formula, space group, theory, result
Rb2V3O8, P4bm, r²SCAN+U, "phonon mean free path at 50% cumulative lattice thermal conductivity at 300 K (BTE, r2SCAN+U) 1.2 nm; relative weight of four-phonon processes in the scattering of heat-conducting phonons at 300 K (r2SCAN+U Boltzmann transport) 24.5 %"
Co2FeO4, Imma, r²SCAN+U, "phonon mean free path at 50% cumulative lattice thermal conductivity at 300 K (BTE, r2SCAN+U) 189.6 nm; relative weight of four-phonon processes in the scattering of heat-conducting phonons at 300 K (r2SCAN+U Boltzmann transport) 3.4 %"
NiMn₂Ti₃P₆O₂₄, "R3, No. 146", r²SCAN+U, "phonon mean free path at 50% cumulative lattice thermal conductivity at 300 K (BTE, r2SCAN+U) 36.1 nm; relative weight of four-phonon processes in the scattering of heat-conducting phonons at 300 K (r2SCAN+U Boltzmann transport) 16.3 %"
NiSb2O4, P42/mbc, r²SCAN+U, "phonon mean free path at 50% cumulative lattice thermal conductivity at 300 K (BTE, r2SCAN+U) 21.8 nm; relative weight of four-phonon processes in the scattering of heat-conducting phonons at 300 K (r2SCAN+U Boltzmann transport) 21.1 %; enhancement of lattice thermal conductivity by isotopic purification at 300 K (r2SCAN+U) 1.11 %"
beta-Fe₂O₃, -, r²SCAN+U, "phonon mean free path at 50% cumulative lattice thermal conductivity at 300 K (BTE, r2SCAN+U) 76.7 nm; relative weight of four-phonon processes in the scattering of heat-conducting phonons at 300 K (r2SCAN+U Boltzmann transport) 2.9 %"
Ni₂Ca₃Ge₃O₁₂, "C2/c, No. 15", r²SCAN+U, "phonon mean free path at 50% cumulative lattice thermal conductivity at 300 K (BTE, r2SCAN+U) 47.1 nm; relative weight of four-phonon processes in the scattering of heat-conducting phonons at 300 K (r2SCAN+U Boltzmann transport) 3.5 %"
V₄Ti₂O₉, "P-3c1, No. 165", r²SCAN+U, "phonon mean free path at 50% cumulative lattice thermal conductivity at 300 K (BTE, r2SCAN+U) 69.7 nm; Γ_4ph/Γ_total of heat-carrying phonons (r²SCAN+U, T = 300 K) 2.98 %"
Cr₂MgO₄, "Fd-3m, No. 227", r²SCAN+U, "phonon mean free path at 50% cumulative lattice thermal conductivity at 300 K (BTE, r2SCAN+U) 249.6 nm; relative weight of four-phonon processes in the scattering of heat-conducting phonons at 300 K (r2SCAN+U Boltzmann transport) 3.2 %; enhancement of lattice thermal conductivity by isotopic purification at 300 K (r2SCAN+U) 1.92 %"
CuI₂O₆, "P2₁, No. 4", r²SCAN+U, "phonon mean free path at 50% cumulative lattice thermal conductivity at 300 K (BTE, r2SCAN+U) 14.8 nm; relative weight of four-phonon processes in the scattering of heat-conducting phonons at 300 K (r2SCAN+U Boltzmann transport) 13.5 %"
Cr₂Cu₅O₁₀, "P-1, No. 2", r²SCAN+U, "phonon mean free path at 50% cumulative lattice thermal conductivity at 300 K (BTE, r2SCAN+U) 31.0 nm; relative weight of four-phonon processes in the scattering of heat-conducting phonons at 300 K (r2SCAN+U Boltzmann transport) 18.5 %; enhancement of lattice thermal conductivity by isotopic purification at 300 K (r2SCAN+U) 0.23 %"
Mo₂Y₅O₁₂, "C2, No. 5", r²SCAN+U, "phonon mean free path at 50% cumulative lattice thermal conductivity at 300 K (BTE, r2SCAN+U) 10.6 nm; relative weight of four-phonon processes in the scattering of heat-conducting phonons at 300 K (r2SCAN+U Boltzmann transport) 8.0 %"
InCo₄O₈, "F-43m, No. 216", r²SCAN+U, "phonon mean free path at 50% cumulative lattice thermal conductivity at 300 K (BTE, r2SCAN+U) 88.9 nm; relative weight of four-phonon processes in the scattering of heat-conducting phonons at 300 K (r2SCAN+U Boltzmann transport) 2.3 %; enhancement of lattice thermal conductivity by isotopic purification at 300 K (r2SCAN+U) 0.1 %"
AlMnBiO₅, "Pbam, No. 55", r²SCAN+U, "phonon mean free path at 50% cumulative lattice thermal conductivity at 300 K (BTE, r2SCAN+U) 34.6 nm; relative weight of four-phonon processes in the scattering of heat-conducting phonons at 300 K (r2SCAN+U Boltzmann transport) 11.9 %"
MoLaO₃, "Pnma, No. 62", r²SCAN+U, "phonon mean free path at 50% cumulative lattice thermal conductivity at 300 K (BTE, r2SCAN+U) 44.4 nm; relative weight of four-phonon processes in the scattering of heat-conducting phonons at 300 K (r2SCAN+U Boltzmann transport) 8.5 %"
NiSeO₄, "Cmcm, No. 63", r²SCAN+U, "phonon mean free path at 50% cumulative lattice thermal conductivity at 300 K (BTE, r2SCAN+U) 38.4 nm; relative weight of four-phonon processes in the scattering of heat-conducting phonons at 300 K (r2SCAN+U Boltzmann transport) 4.2 %; enhancement of lattice thermal conductivity by isotopic purification at 300 K (r2SCAN+U) 1.64 %"
Cu₃K₂Ge₅O₁₄, "P-1, No. 2", r²SCAN+U, "phonon mean free path at 50% cumulative lattice thermal conductivity at 300 K (BTE, r2SCAN+U) 19.9 nm; relative weight of four-phonon processes in the scattering of heat-conducting phonons at 300 K (r2SCAN+U Boltzmann transport) 18.0 %"
La₄NaS₅, "I4/m, No. 87", r²SCAN+U, "phonon mean free path at 50% cumulative lattice thermal conductivity at 300 K (BTE, r2SCAN+U) 114.0 nm; relative weight of four-phonon processes in the scattering of heat-conducting phonons at 300 K (r2SCAN+U Boltzmann transport) 13.9 %; enhancement of lattice thermal conductivity by isotopic purification at 300 K (r2SCAN+U) 0.3 %"
MnNa₂O₃, "C2/m, No. 12", r²SCAN+U, "phonon mean free path at 50% cumulative lattice thermal conductivity at 300 K (BTE, r2SCAN+U) 23.7 nm; relative weight of four-phonon processes in the scattering of heat-conducting phonons at 300 K (r2SCAN+U Boltzmann transport) 13.5 %"
β-Cu2V2O7, C2/c, r²SCAN+U, "phonon mean free path at 50% cumulative lattice thermal conductivity at 300 K (BTE, r2SCAN+U) 3.4 nm; relative weight of four-phonon processes in the scattering of heat-conducting phonons at 300 K (r2SCAN+U Boltzmann transport) 35.0 %"
PdMnBi₂O₆, "C2/c, No. 15", r²SCAN+U, "phonon mean free path at 50% cumulative lattice thermal conductivity at 300 K (BTE, r2SCAN+U) 36.3 nm; relative weight of four-phonon processes in the scattering of heat-conducting phonons at 300 K (r2SCAN+U Boltzmann transport) 9.0 %"
HgFe2O4, Fd-3m, r²SCAN+U, "phonon mean free path at 50% cumulative lattice thermal conductivity at 300 K (BTE, r2SCAN+U) 7.3 nm; relative weight of four-phonon processes in the scattering of heat-conducting phonons at 300 K (r2SCAN+U Boltzmann transport) 8.8 %"
Tl₂Cu₃Se₆O₁₈, "P-1, No. 2", r²SCAN+U, "phonon mean free path at 50% cumulative lattice thermal conductivity at 300 K (BTE, r2SCAN+U) 18.6 nm; relative weight of four-phonon processes in the scattering of heat-conducting phonons at 300 K (r2SCAN+U Boltzmann transport) 13.0 %"
A-site-ordered perovskite Mn₄Cu₃YO₁₂, "Im-3, No. 204", r²SCAN+U, "phonon mean free path at 50% cumulative lattice thermal conductivity at 300 K (BTE, r2SCAN+U) 51.8 nm; relative weight of four-phonon processes in the scattering of heat-conducting phonons at 300 K (r2SCAN+U Boltzmann transport) 3.0 %"
CoCu₂SiO₅, "C2/m, No. 12", r²SCAN+U, "phonon mean free path at 50% cumulative lattice thermal conductivity at 300 K (BTE, r2SCAN+U) 63.0 nm; relative weight of four-phonon processes in the scattering of heat-conducting phonons at 300 K (r2SCAN+U Boltzmann transport) 11.8 %; enhancement of lattice thermal conductivity by isotopic purification at 300 K (r2SCAN+U) 0.2 %"
Cu₃CaO₄, "Pm-3n, No. 223", r²SCAN+U, "phonon mean free path at 50% cumulative lattice thermal conductivity at 300 K (BTE, r2SCAN+U) 57.9 nm; relative weight of four-phonon processes in the scattering of heat-conducting phonons at 300 K (r2SCAN+U Boltzmann transport) 4.0 %"
Na3Co2SbO6, C2/m, r²SCAN+U, "phonon mean free path at 50% cumulative lattice thermal conductivity at 300 K (BTE, r2SCAN+U) 29.5 nm; relative weight of four-phonon processes in the scattering of heat-conducting phonons at 300 K (r2SCAN+U Boltzmann transport) 6.6 %; enhancement of lattice thermal conductivity by isotopic purification at 300 K (r2SCAN+U) 0.12 %"
inverse trirutile Cr₂TeO₆, -, r²SCAN+U, "phonon mean free path at 50% cumulative lattice thermal conductivity at 300 K (BTE, r2SCAN+U) 125.9 nm; relative weight of four-phonon processes in the scattering of heat-conducting phonons at 300 K (r2SCAN+U Boltzmann transport) 2.6 %; enhancement of lattice thermal conductivity by isotopic purification at 300 K (r2SCAN+U) 3.89 %"
V₂YGdO₈, "I-4m2, No. 119", r²SCAN+U, "phonon mean free path at 50% cumulative lattice thermal conductivity at 300 K (BTE, r2SCAN+U) 34.0 nm; relative weight of four-phonon processes in the scattering of heat-conducting phonons at 300 K (r2SCAN+U Boltzmann transport) 6.5 %"
Sr₂CoS₃O₉, "P-1, No. 2", r²SCAN+U, "phonon mean free path at 50% cumulative lattice thermal conductivity at 300 K (BTE, r2SCAN+U) 15.0 nm; relative weight of four-phonon processes in the scattering of heat-conducting phonons at 300 K (r2SCAN+U Boltzmann transport) 17.4 %"
SrCu₂Se₂O₆Cl₂, "P2₁, No. 4", r²SCAN+U, "phonon mean free path at 50% cumulative lattice thermal conductivity at 300 K (BTE, r2SCAN+U) 22.0 nm; relative weight of four-phonon processes in the scattering of heat-conducting phonons at 300 K (r2SCAN+U Boltzmann transport) 10.0 %"
LuWO4, P2/c, r²SCAN+U, "phonon mean free path at 50% cumulative lattice thermal conductivity at 300 K (BTE, r2SCAN+U) 34.2 nm; relative weight of four-phonon processes in the scattering of heat-conducting phonons at 300 K (r2SCAN+U Boltzmann transport) 4.6 %"
CrMn₂SbO₆, "P2₁/c, No. 14", r²SCAN+U, "phonon mean free path at 50% cumulative lattice thermal conductivity at 300 K (BTE, r2SCAN+U) 48.2 nm; relative weight of four-phonon processes in the scattering of heat-conducting phonons at 300 K (r2SCAN+U Boltzmann transport) 22.1 %; enhancement of lattice thermal conductivity by isotopic purification at 300 K (r2SCAN+U) 0.1 %"